Task: estimate the LAK on r²SCAN geometries result for a hydroxyl's H at interstitial H (charge -1; with two electrons trapped on metals) in amorphous In-Zn oxide (In:Zn = 1:2) (remark: such values missed their lab check, which had only other elements; a learned potential made the glass; most sites may ionize in a larger cell; most sites include a lasting rearrangement of the glass; most sites are probably less stable than at charge +1).
Answer: ²H C_Q magnitude (mean of 29 sites) 0.246 MHz, ²H quadrupole coupling e²qQ/h (C_Q), smallest magnitude among 29 sites 0.134 MHz, magnitude of the ²H NQCC C_Q, highest of 29 sites 0.320 MHz, 1σ width of the distribution of ²H quadrupolar coupling (C_Q) magnitudes over 29 sites 0.049 MHz, avg. absolute ²H QCC (C_Q, 5 sites, attached O bonded to 2 In + 1 Zn) 0.205 MHz and avg. absolute ²H QCC (C_Q, 4 sites, attached O bonded to 1 In + 1 Zn) 0.260 MHz